First-principles data

Formula; Symmetry; System; Theory; Mean outward shift of the defect site's first shell of neighbours [Å]; Largest shift of a host atom [Å]
trigonal ordered WS1.5Se0.5; P3m1; Se_W^× (next to 3 S and 3 Se), 24 atoms/cell; PBE+D3(BJ); 0.071; 0.159
monoclinic ordered Na0.5Li0.5C; C2; v_C^× (site 3 of 3), 24 atoms/cell; DFT-PBE; -0.213; 0.643
InScN2; P3m1; neutral In vacancy, 36-atom cell; DFT-PBEsol; 0.182; 0.185
RuNiSi; Pm; neutral Ni vacancy (site 3 of 4), 24-atom cell; DFT-PBEsol; 0.001; 0.212
TlAuP2; R3m; neutral Au vacancy, 28-atom cell; DFT-PBEsol; -0.714; 2.286
monoclinic ordered Ga0.8Al0.2P0.8As0.2; Cm; As_P^× (site 1 of 4), 30 atoms/cell; DFT (r2SCAN); 0.062; 0.065
AgSnSe2; R-3m; neutral Sn vacancy, 28-atom cell; DFT-PBE; 0.149; 0.170
Sc2ZnAl; Fm-3m; neutral Sc vacancy, 32-atom cell; DFT-PBEsol; -0.191; 0.193
FeCr2O4; Fd-3m; neutral Fe vacancy, 28-atom cell; DFT-PBE; 0.099; 0.100
rhombohedral ordered Ge0.3Si0.7; R3m; Ge_Si^× (site 2 of 7), 40 atoms/cell; DFT-PBEsol; 0.032; 0.038
hexagonal ReRuB4; P-6m2; v_B^× (site 2 of 2), 24 atoms/cell; DFT (r2SCAN); -0.026; 0.040
monoclinic ordered Ga0.5Al0.5As0.5Sb0.5; Pm; Al_Sb^× (site 2 of 2), 32 atoms/cell; DFT-PBEsol; -0.144; 0.344